Calculated properties

Formula  Functional  Remark  log₁₀ J_tun at breakdown [A/cm²]
1e15 cm⁻³ doped GaAs of thickness 0.92 µm  band-to-band tunnelling in the simulated diode, from HSE06-matched PBE bands  -  -13.1
1e15 cm⁻³ doped AlAs of thickness 0.6 µm  VASP (mBJ)  an upper limit  -20